Simulation summary

* Br2CeCl4Tl2 (C2/m, No. 12): r²SCAN+rVV10 E_f -1.70 eV atom⁻¹
* Y2Cu2In (Cmmm): DFT-r2SCAN E_f -0.43 eV atom⁻¹
* LiMo2(PO4)3 (P-1): r²SCAN+U E_f -2.37 eV atom⁻¹
* BaSr3N2H2 (Cm): DFT-r2SCAN E_f -0.73 eV atom⁻¹